Simulation summary

(110) Al1 Rh1 Ru1 Ti1 surface [F-43m, #216], 6.4 Å thick layer
functional: PBEsol
surface energy per unit area: 2.65 J m-2

AlSnS2 [R-3m], (11-20) surface, 5.2 Å film
functional: SCAN+rVV10
remark: doubtful: it includes the strain energy of another functional's geometry
surface energy per unit area: 0.77 J m-2

Si1 Ta1 Ti1 [P31m, #157], Sb-on-Si substitution (6-fold site), substituted fraction x = 1/9
functional: PBEsol
remark: doubtful: the average over energy may be far from the value at the Fermi level itself, and can even change the other way
density of states within about 0.4 eV of the Fermi energy: 0.787 states/eV per atom

β1-potassium hexafluorouranate(IV), neutral interstitial H, 27-atom host supercell
functional: PBEsol
maximum host-atom displacement: 0.536 angstrom

(001) trinickel phosphide surface [Cmcm, #63], 9.9 Å thick layer
functional: PBEsol
vacuum work function: 4.24 eV

(001) Cs2 H2 Pd1 surface [Pnnm, #58], 10.8 Å thick layer
functional: PBEsol
surface energy per unit area: 0.19 J m-2

Ti1 V3 [P4/nmm, #129]
functional: r²SCAN
V/N: 14.3 Å³/atom

CaIrSn3 [I4mm], neutral H interstitial, 25-atom cell
functional: HSE06
density of states within about 0.4 eV of the Fermi energy: 0.286 states/eV per atom

(110) Ir1 Mo1 surface [P4/mmm, #123], 5.8 Å thick layer
functional: MACE-MPA-0 (machine-learned potential)
surface energy per unit area: 3.17 J m-2

Fe4 Ni7 Pt3 [P4/mmm, #123]
functional: HSE06
remark: doubtful: it relaxed to a cell whose proportions differ from the given one's by over 8%
formation enthalpy: -0.26 eV atom⁻¹

Tl2ZrSe3 [P21/m], (010) surface, 4.0 Å film
functional: PET-OMAD-S (machine-learned potential)
surface energy per unit area: 0.29 J m-2

(100) Cd1 Te3 Zn2 surface [Cmc21, #36], 13.1 Å thick layer
functional: r²SCAN
VBM depth below vacuum: 5.61 eV

TaNbW6 [Cmmm]
functional: PBEsol
density of states within about 0.4 eV of the Fermi energy: 0.417 states/eV per atom

Fe1 K1 O4 Rb1 Tl1 [I-4, #82]
functional: PBEsol0
remark: not the ground state
calculated band gap E_g: 2.65 eV

Co1 Cu2 O2 Se2 Sr2 [I4/mmm, #139]
functional: HSEsol
net magnetic moment μ: 0.33 Bohr magnetons per atom

(110) Bi2 Ca1 In3 surface [C2/c, #15], 11.2 Å thick layer
functional: WC
remark: doubtful: it includes the strain energy of another functional's geometry
surface energy per unit area: 0.47 J m-2

(100) barite-type barium chromate surface, 4.5 Å thick layer
functional: HSE06
electron affinity: 3.14 eV

TaMoReS6, neutral Mo-on-S antisite (next to 1 Re and 2 Ta) in a sheet, 27-atom cell
functional: PBEsol+SOC
cell spin magnetic moment: 1.991 μB
highest spin magnetic moment among all atomic sites: 1.630 μB
maximum absolute m_orb over all atomic sites: 0.007 μB

In4 La1 Ru1, slab cut parallel to the (001) plane, ≈15-Å-thick layer, indices in the ordered crystal's lattice basis
functional: HSE06
remark: doubtful: the average over energy may be far from the value at the Fermi level itself, and can even change the other way
density of states within about 0.2 eV of the Fermi energy: 0.368 states/eV per atom

(100) Ag2 Cu1 Sb1 Se4 surface [I-42m, #121], 14.3 Å thick layer
functional: MACE-MPA-0 (machine-learned potential)
surface energy per unit area: 0.37 J m-2

CuAlTe2 [I-42d], W substituting for Cu, 1 in 8
functional: PBE0-1/3
cell spin magnetic moment: 1 μB
highest spin magnetic moment among all atomic sites: 0.481 μB

Sn2Ge2SeSTe2 [Pm]
functional: rev-vdW-DF2
V/N: 27.0 Å³/atom

Mo5 Ta6 W1 [Immm, #71]
functional: EAM (force field)
lowest ω_opt(Γ) (< 0 if imaginary): 82.40 1/cm

YIn5O9 [Cm]
functional: r²SCAN
average electron effective mass: 0.23 m0

C1 Ga1 Mo2, slab cut parallel to the (10-10) plane, around 8 Å in thickness
functional: HSE06
calculated band gap E_g: 0.00 eV

Au1 Mg1 Zn2 [I4/mmm, #139]
functional: TM
density of states within about 0.4 eV of the Fermi energy: 0.242 states/eV per atom

Ge2 Ni2 Sm1 [I4/mmm, #139]
functional: HSE12
calculated band gap E_g: 0.00 eV

Ga1 In7 P7 Sb1 [Cm, #8], neutral P vacancy (site 4 of 7), 32-atom supercell, elemental reference states
functional: PBEsol
remark: doubtful
E_form: 1.89 eV

In6GaSn2 [C2/m], (100) surface, 12.4 Å film
functional: mBEEF
vacuum work function: 4.25 eV

Al1 Nb2 Ta1 [P4/mmm, #123]
functional: PBEsol
density of states within about 0.2 eV of the Fermi energy: 0.645 states/eV per atom
G_VRH: 72.16 GPa
E_Hill: 190.3 GPa
single-crystal elastic constant C11: 254.3 GPa
single-crystal elastic constant C12: 149.4 GPa
single-crystal elastic constant C13: 124.0 GPa

(110) Fe1 Hf2 Pt1 Sb2 surface [I-42d, #122], 10.9 Å thick layer
functional: HSE06
calculated band gap E_g: 0.48 eV

(11-20) Ca1 Sn2 surface [R-3m, #166], 4.4 Å thick layer
functional: PBEsol
surface energy per unit area: 0.71 J m-2